Computed values

At the r²SCAN+rVV10 level, C10H10CuN2O6P2 (P-1) shows a mean Bader basin volume (N) of 12.4 Å³, a mean Bader basin volume (H) of 5.2 Å³, a mean Bader basin volume (Cu) of 10.0 Å³, a mean Bader basin volume (C) of 11.1 Å³, a mean Bader basin volume (P) of 3.4 Å³ and a mean Bader basin volume (O) of 17.4 Å³.